Al₃Sc₄Ti (P4/mmm, #123), neutral vacant titanium site, 32-site supercell; PBEsol; density of electronic states g(E) within roughly 0.4 eV on either side of the Fermi level 0.772 states/eV per atom; spin polarization near E_F 2.28 %; net spin magnetic moment per cell 8.574 Bohr magnetons; maximum local spin moment 1.638 Bohr magnetons
Ge₂LuO₈Ta (I4̄, #82), neutral vacant germanium site (site 2 of 2), 24-site supercell; PBEsol; calculated HOMO-LUMO gap 0.000 eV
BiNiO₄ (I4₁md, #109); HSE06; magnetic moment per atom 0.2 μ_B/atom
K5AuCl4 (C2/m), (010) surface, 4.4 Å film; HSE06; calculated energy band gap 4.0 eV